{"formula": "ruthenium monosilicide", "sg": "Pm-3m, No. 221", "case": "Vac_Ru migration, self-diffusion, rich limits set by the pure elements or spontaneous vacancies, ignoring other compounds", "xc": "PBEsol on r2SCAN geometries", "remark": "the same calculation in r2SCAN missed its lab check; sensitive to the numerical settings; diffusion in real samples may be far faster", "activation energy of diffusion with equilibrium vacancies, Ru-rich [eV]": 5.51, "activation energy of diffusion with equilibrium vacancies, Si-rich [eV]": 4.59}